Calculated properties

| formula | symmetry | functional | result |
|---|---|---|---|
| KSCN | Pbcm | r2SCAN | field gradient Vzz (N) -4.47 ×10²¹ V/m²; field gradient's asymmetry (N) 0.03; quadrupole coupling size (N) 2.21 MHz; highest NQR line (N) 1.67 MHz; field gradient Vzz (S) 21.8 ×10²¹ V/m²; field gradient's asymmetry (S) 0.01 |
| Zr<sub>2</sub>Ni<sub>9</sub>Cu | P4/mmm | r²SCAN+SOC | orbital moments (spins along c, Cu) 0.003 μB; orbital moments (spins along a, Cu) 0.003 μB |
| Rb<sub>2</sub>SrBe<sub>2</sub>H<sub>8</sub> | R-3m | r²SCAN+rVV10 | volume 13.3 Å³ per atom |
| EuSi<sub>6</sub>ON<sub>8</sub> | Imm2 | r2SCAN | energy above hull 29 meV/atom; cohesive energy 5.96 eV/atom; density 3.91 g/cm³ |